| formula | symmetry | case | method | remark | result | experimental value |
|---|---|---|---|---|---|---|
| tetragonal dizinc titanate | - | arsenic substitutional on zinc (As_{Zn}) (6-fold site), 1-in-8 replacement | HSE | doubtful: the cell isn't fully relaxed | calculated widest gap near the Fermi level 1.620 eV; calculated gap between filled and empty levels 1.620 eV; net spin moment of the cell 1 μB; largest spin moment on one atom 0.692 μB | undoped Zn2TiO4 (cubic inverse spinel, Fd-3m): optical gap = 3.44 eV (direct Tauc plot, phase assigned within multiphase powder, diffuse reflectance Tauc plot) |
| Ca6GeO8 | Fm-3m | - | HSE | - | calculated widest gap near the Fermi level 4.364 eV; calculated gap between filled and empty levels 4.364 eV | - |